atomic Ni adsorbed on Al/Ni-terminated NiAl(110) precovered with 7.5 AlCl per nm², 0.94 nm² cell / RPBE//rev-vdW-DF2 (remark: the same calculation in rev-vdW-DF2 missed its lab check on clean surfaces) / formation energy with respect to Ni(s): -0.57 eV / shift in adsorption energy vs. the clean surface (positive if weaker): -1.44 eV
near-interface O vacancy in the nitrided SiO2/4H-SiC system on the polar (0001) and (000-1) faces, 4.3 Å into the amorphous SiO2 from interface 2, the C face, (000-1), of 4H-SiC against nitrided SiO2, at a site bonded to 2 Si, Fermi level at the VBM of 4H-SiC, against O2 molecules / HISS (remark: one site in one model; not checked against measurements) / ΔEf, charge state +1: 6.48 eV / ΔEf, charge state 0: 6.16 eV
Mo((CH3)3CN)2(N(CH3)2) adsorbed on Si-terminated Mo3Si(110) / optB88-vdW//rev-vdW-DF2 (remark: the same calculation in rev-vdW-DF2 missed its lab check) / formation energy taking Mo(s), CH4(g), NH3(g) and H2(g) as the reference states: 5.31 eV
Ta(NH) adsorbed on the N termination of epsilon-TaN(10-11) / optB88-vdW//rev-vdW-DF2 (remark: the same calculation in rev-vdW-DF2 missed its lab check) / formation energy, ΔE_form, using solid Ta, NH3 gas and H2 gas as references: -0.73 eV
interstitial O in amorphous InGaZnO4, at a site where it rests at charge 0 as a peroxide ion, with O bonded to Ga at 1.94 Å, Ga at 2.32 Å, and O bonded to Ga at 1.89 Å, Zn at 2.27 Å, Zn at 2.36 Å, Fermi level at the conduction band minimum, against ½O2 / HSE06 (remark: a learned potential made the glass; not checked against measurements, and a related check on crystals missed; a single hole may be bound too weakly; one site in one model) / ΔEf (charge -1): 0.58 eV
H2O impurity (one molecule, intact or as two OH) in amorphous 10:1:1 In-Ga-Zn oxide, at a site beside a void where it rests at charge 0 as two hydroxyls, with O bonded to Zn at 2.11 Å, In at 2.16 Å, In at 2.26 Å, and O bonded to Zn at 2.10 Å, In at 2.14 Å, In at 2.39 Å, Fermi level at the conduction band minimum, against water vapour / DD-PBE0 (remark: a learned potential made the glass; not checked against measurements, and a related check on crystals missed; without dispersion; one site in one model) / ΔEf (charge 0): -0.98 eV
CHCHCHCHC adsorbate on Mo(321) / r2SCAN+rVV10//rev-vdW-DF2 (remark: the same calculation in rev-vdW-DF2 missed its lab check) / formation energy (reference species: CH4(g), H2(g)): 3.52 eV
near-interfacial oxygen vacancy in the HfO2/Ge(001) system, 5.8 Å into the amorphous HfO2 from interface 2, the lower (001) face of Ge against HfO2, at a site bonded to 4 Hf, Fermi level at the VBM of Ge, against O2 molecules / r2SCAN (remark: one site in one model; includes a wider rearrangement of the stack; not converged with the cell's size; an unsure charge correction; a lower structure may be missing; not checked against measurements) / ΔEf, charge state +2: 1.19 eV